First-principles data

MgAlON [Pca21], electrons by HSE06 + spin-orbit coupling -> Seebeck coefficient at 300 K (doping 1e+18 per cm³) -352 μV/K, Seebeck coefficient at 300 K (doping 1e+19 per cm³) -167 μV/K, Seebeck coefficient at 300 K (doping 1e+20 per cm³) -47 μV/K